First-principles data

According to r2SCAN+rVV10, 2D TaOBrI of NbOI2 type with alternating Br–I bridge order and metal pairing across Br (optimized from a polar starting geometry) (remark: not checked against measurements; it has no polar well) has a lattice constant along the metal-oxygen chain axis of 3.853 Å, a lattice constant along the halogen-bridged axis of 7.247 Å, a thickness between its outer atomic planes of 4.24 Å and a metal dimerization (long minus short metal-metal distance across the halogen bridges) of 1.318 Å.
According to DFT (r2SCAN), NbOI2-structured monolayer HfOI2 (optimized from a polar starting geometry) (remark: not checked against measurements; it has no polar well) has a lattice constant along the metal-oxygen chain axis of 3.963 Å, a lattice constant along the halogen-bridged axis of 8.225 Å, a thickness between its outer atomic planes of 4.14 Å and a metal dimerization (long minus short metal-metal distance across the halogen bridges) of 0.000 Å.